Computed values

Within PBEsol ΔSCF on r2SCAN+rVV10 geometries, a C atom (in C9H23HfN2O; bonded to 3 H and C; one of 4 alike) of the adsorbed product of the step O-Hf(NEtMe)3* + iPrOH → O-Hf(NEtMe)2(OiPr)* + HNEtMe (earlier: Hf(NEtMe)4 binds at O-H and loses NEtMe as HNEtMe) on α-cristobalite SiO2(101) with 4.9 single silanols per nm² (coverage 0.61 per nm²) (remark: its lab check passed, but had no case like this; the product may have lower forms) is found to have a core-level C 1s binding energy (from the vacuum level of the adsorbate-free surface, calibrated to one measured line) of 289.87 eV.
A C atom (bonded to H, O and 2 C) of intact adsorbed AlMe2(OiPr) on bare Ir(111) (coverage 0.98 per nm²) was studied in r2SCAN ΔSCF on r2SCAN+rVV10 geometries (remark: its lab check passed, but had no case like this; partly dissociated, with a bond stretched by over 18%), where its core-level C 1s binding energy (from the Fermi level, calibrated to one measured line) equals 285.62 eV.
Within RPBE ΔSCF on r2SCAN+rVV10 geometries, a C atom (bonded to 2 C, and to 3 Ru of the surface; one of 2 alike) of intact adsorbed 3-hexyne on uncovered (0001) face of ruthenium (θ = 0.99 nm⁻²) (remark: its lab check passed, but had no case like this) is found to have a core-level C 1s binding energy (from the Fermi level, calibrated to one measured line) of 284.06 eV.
Within HSE06 ΔSCF on r2SCAN+rVV10 geometries, a C atom (in C4H13N2Si; bonded to 3 H and N; C-N 1.45 Å) of reacted SiH(NMe2)3 (split into C4H13N2Si (on Si) and C2H6N (on Si)) on bare Si(100) in the p(2×2) buckled-dimer reconstruction (θ = 0.85 nm⁻²) (remark: its lab check passed, but had no case like this; other products may be lower) is found to have a core-level C 1s binding energy (from the vacuum level of the adsorbate-free surface, calibrated to one measured line) of 290.99 eV.
Within r2SCAN ΔSCF on r2SCAN+rVV10 geometries, a C atom (bonded to H, O and 2 C) of intact adsorbed iPrOH on uncovered (111) face of rhodium (θ = 1.01 nm⁻²) is found to have a core-level C 1s binding energy (from the Fermi level, calibrated to one measured line) of 286.18 eV.
A C atom (in a molecule with no bond to the surface; bonded to 3 H and C; one of 2 alike) of intact adsorbed Ru(EtCp)2 on amorphous InGaZnO4 with 6.9 OH per nm² (coverage 0.86 per nm²) was studied in HSE06 ΔSCF on r2SCAN+rVV10 geometries (remark: its lab check passed, but had no case like this; one small patch, and a learned potential made the glass; the surface is metastable, as it has a lower form), where its core-level C 1s binding energy (from the vacuum level of the adsorbate-free surface, calibrated to one measured line) equals 289.62 eV.
A C atom (in C6H18N3Sn; bonded to 3 H and N; one of 6 alike) of the adsorbed product of the step N-H* + Sn(NMe2)4 → N-Sn(NMe2)3* + HNMe2 on β-Si3N4(0001) (6.0 NH2/nm², 6.0 NH/nm²) (θ = 0.67 nm⁻²) was studied in HSE06 ΔSCF on r2SCAN+rVV10 geometries (remark: its lab check passed, but had no case like this; the product may have lower forms), where its core-level C 1s binding energy (from the vacuum level of the adsorbate-free surface, calibrated to one measured line) equals 290.05 eV.
A C atom (bonded to 3 H and Si) of intact adsorbed SiMeCl3 on pristine NiSi(010) in the Pnma setting with b as the smallest lattice parameter (θ = 0.89 nm⁻²) was studied in RPBE ΔSCF on r2SCAN+rVV10 geometries (remark: its lab check passed, but had no case like this; the thin slab distorts; the surface is metastable, as it has a lower form; at best metastable, as a reacted form is lower), where its core-level C 1s binding energy (from the Fermi level, calibrated to one measured line) equals 284.42 eV.
A C atom (in C12H15HfO; bonded to H, 2 C and Hf; one of 8 alike) of the adsorbed product of the step O-Hf(MeCp)2(OMe)* + H2O → O-Hf(MeCp)2(OH)* + MeOH (earlier: Hf(MeCp)2Me(OMe) binds at O-H and loses Me as CH4) on HfO2(-111) (monoclinic, hydroxylated, 2.3 terminal OH nm⁻² + 2.3 bridging OH nm⁻²) (θ = 0.76 nm⁻²) was studied in HSE06 ΔSCF on r2SCAN+rVV10 geometries (remark: its lab check passed, but had no case like this; the product may have lower forms), where its core-level C 1s binding energy (from the vacuum level of the adsorbate-free surface, calibrated to one measured line) equals 289.81 eV.
A C atom (bonded to 2 H, C and In) of gaseous (3-dimethylaminopropyl)dimethylindium (InMe2(dmp)) (molecule in isolation) was studied in HSE06 ΔSCF on r2SCAN+rVV10 geometries (remark: its lab check passed, but lacked some of these elements), where its core-level C 1s binding energy (from the vacuum level, calibrated to one measured line) equals 288.83 eV and its core-level C 1s binding-energy shift (relative to C bonded to 4 H in gaseous CH4) equals -2.01 eV.
A C atom (bonded to H, O and 2 C) of intact adsorbed iPrOH on uncovered (0001) face of cobalt (θ = 1.19 nm⁻²) was studied in PBEsol ΔSCF on r2SCAN+rVV10 geometries, where its core-level C 1s binding energy (from the Fermi level, calibrated to one measured line) equals 286.31 eV.
Within RPBE ΔSCF on r2SCAN+rVV10 geometries, a C atom (bonded to 3 H and Al; one of 2 alike) of intact adsorbed AlMe2(OiPr) on pristine TiN (100) facet (θ = 0.86 nm⁻²) (remark: its lab check passed, but had no case like this; the hole is probably overscreened in this small cell) is found to have a core-level C 1s binding energy (from the Fermi level, calibrated to one measured line) of 284.56 eV.
Within PBEsol ΔSCF on r2SCAN+rVV10 geometries, a C atom (in C9H24HfN3; bonded to 3 H and N; one of 3 alike) of the adsorbed product of the step O-H* + Hf(NEtMe)4 → O-Hf(NEtMe)3* + HNEtMe on hydroxyl-covered (0001) face of alpha-Al2O3 bearing 15.3 bridged OH groups per square nanometre (θ = 0.73 nm⁻²) (remark: its lab check passed, but had no case like this; the product may have lower forms) is found to have a core-level C 1s binding energy (from the vacuum level of the adsorbate-free surface, calibrated to one measured line) of 289.26 eV.
Within RPBE ΔSCF on r2SCAN+rVV10 geometries, a C atom (bonded to 3 H and N; one of 2 alike) of intact adsorbed SiMe3(NMe2) on uncovered (111) face of CoSi2 with a terminal silicon–cobalt–silicon trilayer (θ = 0.91 nm⁻²) (remark: its lab check passed, but had no case like this) is found to have a core-level C 1s binding energy (from the Fermi level, calibrated to one measured line) of 285.61 eV.
Within r2SCAN ΔSCF on r2SCAN+rVV10 geometries, a C atom (bonded to 2 H, C and S) of intact adsorbed EtSH on TiSi2(001) (Strukturbericht C54, clean surface) (θ = 0.64 nm⁻²) (remark: its lab check passed, but had no case like this; the thin slab distorts; the surface is metastable, as it has a lower form) is found to have a core-level C 1s binding energy (from the Fermi level, calibrated to one measured line) of 285.77 eV.
Within r2SCAN ΔSCF on r2SCAN+rVV10 geometries, a C atom (in CH3Ga; bonded to 3 H and Ga) of reacted GaMe3 (split into CH3Ga (on W) and 2 × CH3 (on W)) on uncovered (110) face of tungsten (θ = 0.88 nm⁻²) (remark: its lab check passed, but had no case like this; other products may be lower) is found to have a core-level C 1s binding energy (from the Fermi level, calibrated to one measured line) of 283.58 eV.
Within r2SCAN ΔSCF on r2SCAN+rVV10 geometries, a C atom (in C2H6Ga; bonded to 3 H and Ga; one of 2 alike) of reacted GaMe3 (split into C2H6Ga (on P) and CH3 (on In)) on bare InP(110) (coverage 0.68 per nm²) (remark: its lab check passed, but had no case like this; other products may be lower) is found to have a core-level C 1s binding energy (from the vacuum level of the adsorbate-free surface, calibrated to one measured line) of 288.87 eV.
A C atom (bonded to 2 H, C and Ga) of intact adsorbed GaEt3 on pristine RuAl (110) facet (θ = 1.00 nm⁻²) was studied in RPBE ΔSCF on r2SCAN+rVV10 geometries (remark: its lab check passed, but had no case like this; partly dissociated, with a bond stretched by over 18%; at best metastable, as a reacted form is lower), where its core-level C 1s binding energy (from the Fermi level, calibrated to one measured line) equals 283.75 eV.
Within r2SCAN ΔSCF on r2SCAN+rVV10 geometries, a C atom (bonded to 2 O and C) of intact adsorbed EtCOOH on uncovered (111) face of copper (θ = 1.14 nm⁻²) (remark: its lab check passed, but had no case like this) is found to have a core-level C 1s binding energy (from the Fermi level, calibrated to one measured line) of 287.79 eV.
A C atom (bonded to 2 O and C, and to Mo of the surface) of intact adsorbed CF3COOH on uncovered (110) face of molybdenum (θ = 0.89 nm⁻²) was studied in PBEsol ΔSCF on r2SCAN+rVV10 geometries (remark: its lab check passed, but had no case like this), where its core-level C 1s binding energy (from the Fermi level, calibrated to one measured line) equals 286.75 eV.